Computed values

According to r²SCAN+rVV10 and HSE06, Co(C₂H₈N₂)(C₂O₄) (space group P1̄, #2) has an optical dielectric constant of 2.65, an ionic permittivity of 1.17, a refractive index of 1.63, a double refraction of 0.179, a reflectance in the transparent region below the gap of 0.057 and an electronic polarizability of 13.5 Å³ per formula unit.
According to HSE06, V₂O₅ (space group Pnma, #62) has an optical dielectric constant of 3.70, a refractive index of 1.92, a double refraction of 0.275, a reflectance in the transparent region below the gap of 0.100 and an electronic polarizability of 11.4 Å³ per formula unit. In experiments on V2O5 (Pmmn), the electronic permittivity is 4 and the refractive index is 2.42.
According to r²SCAN and r²SCAN+rVV10, rock-salt RbCl (space group Fm3̄m, #225) has an optical dielectric constant of 2.28, an ionic permittivity of 2.29, a refractive index of 1.51, a double refraction of 0.000, a reflectance in the transparent region below the gap of 0.041 and an electronic polarizability of 5.00 Å³ per formula unit. Experiment gives it an electronic permittivity of 2.19 (rock-salt, square of optical refractive index) and a refractive index of 1.53 (at 351 nm).
At the HSE06 level, CaCr2O4 (space group Pmmn) shows an optical dielectric constant of 3.96, a refractive index of 1.99, a double refraction of 0.232, a reflectance in the transparent region below the gap of 0.110 and an electronic polarizability of 9.72 Å³ per formula unit.
At the r2SCAN level, Sc₂GeO₅ (space group C2/c, #15) shows an optical dielectric constant of 3.77, an ionic permittivity of 13.9, a refractive index of 1.94, a double refraction of 0.035, a reflectance in the transparent region below the gap of 0.103 and an electronic polarizability of 11.4 Å³ per formula unit.
According to r2SCAN, MgIn₂N₂ (space group R3̄m, #166) has an optical dielectric constant of 9.01, an ionic permittivity of 11.3, a refractive index of 3.00, a double refraction of 0.344, a reflectance in the transparent region below the gap of 0.250 and an electronic polarizability of 12.6 Å³ per formula unit.
At the HSE06 level, BaLa₂TiN₄ (space group Cmcm, #63) shows an optical dielectric constant of 6.68, a refractive index of 2.58, a double refraction of 0.092, a reflectance in the transparent region below the gap of 0.195 and an electronic polarizability of 22.9 Å³ per formula unit.
At the r2SCAN level, Sr₂AlSbS₅ (space group Cmc2₁, #36) (remark: has imaginary modes) shows an optical dielectric constant of 6.06, a refractive index of 2.46, a double refraction of 0.267, a reflectance in the transparent region below the gap of 0.178, an electronic polarizability of 32.6 Å³ per formula unit and a largest ωLO among the polar modes of 491 cm⁻¹.
According to r²SCAN and r²SCAN+rVV10, KSmS₂ (space group R3̄m, #166) has an optical dielectric constant of 4.57, an ionic permittivity of 7.12, a refractive index of 2.14, a double refraction of 0.279, a reflectance in the transparent region below the gap of 0.132 and an electronic polarizability of 13.8 Å³ per formula unit.
At the r2SCAN level, Y₃Si₃O₁₀F (space group P2₁/c, #14) shows an optical dielectric constant of 3.07, an ionic permittivity of 6.55, a refractive index of 1.75, a double refraction of 0.036, a reflectance in the transparent region below the gap of 0.075 and an electronic polarizability of 20.6 Å³ per formula unit.
According to HSE06, Rb₄CdV₅O₁₅Cl (space group P4, #75) has an optical dielectric constant of 3.12, a refractive index of 1.77, a double refraction of 0.175, a reflectance in the transparent region below the gap of 0.077 and an electronic polarizability of 46.1 Å³ per formula unit.
According to HSE06, In₃AsSe₆ (space group P1̄, #2) has an optical dielectric constant of 8.21, a refractive index of 2.87, a double refraction of 0.256, a reflectance in the transparent region below the gap of 0.233 and an electronic polarizability of 46.0 Å³ per formula unit.
At the HSE06 level, Ca₃Mn₂Si₄O₁₄ (space group C2/c, #15) shows an optical dielectric constant of 3.15, a refractive index of 1.77, a double refraction of 0.085, a reflectance in the transparent region below the gap of 0.078 and an electronic polarizability of 27.1 Å³ per formula unit.
At the HSE06 level, Co₄B₆O₁₃ (space group I4̄3m, #217) shows an optical dielectric constant of 3.18, a refractive index of 1.78, a double refraction of 0.000, a reflectance in the transparent region below the gap of 0.079 and an electronic polarizability of 21.1 Å³ per formula unit.
According to HSE06, K₂Cu₂GeS₄ (space group P2/c, #13) has an optical dielectric constant of 4.75, a refractive index of 2.18, a double refraction of 0.305, a reflectance in the transparent region below the gap of 0.137 and an electronic polarizability of 25.7 Å³ per formula unit.
According to HSE06, Zn3WN4 (space group I-42m) has an optical dielectric constant of 5.95, a refractive index of 2.44, a double refraction of 0.003, a reflectance in the transparent region below the gap of 0.175 and an electronic polarizability of 14.4 Å³ per formula unit.